Calculated properties

| formula | system | method | remark | E − E(bulk R-3c corundum + free H2O) at 0 K [meV per cation] | energy of the crystal that it was cut from relative to the bulk α (corundum, R-3c) phase [meV per cation] |
|---|---|---|---|---|---|
| a free-standing (001) film of 6 cation layers cut from θ (C2/m) Al2O3 | indexed on a 11.8 × 2.9 × 5.6 Å cell, 2×1 cell, with 5 H2O taken up on each face per 34 Å² cell | r2SCAN+rVV10 | not checked against measurements | -137.9 | 76.9 |